At the r2SCANh level, a 2D sheet of InCr₃O₄Cl₄ (Pmm2, No. 25) (N = 2 layers) shows a magnetization M of 0.75 Bohr magnetons per atom.
At the PBEsol+U level, a film, in (112̄0) orientation, of NaCrSe₂ (~8 Å thick, indexed on the ordered crystal's axes, outermost Na replaced by Cu) shows a magnetization M of 0.75 Bohr magnetons per atom.
At the LAK level, Fe₂PtNi₉ (P3̄m1, No. 164) shows a magnetization M of 1.13 Bohr magnetons per atom.
At the DFT-LDA level, MnFeTe₂ (P3̄m1, No. 164) shows a magnetization M of 1.28 Bohr magnetons per atom.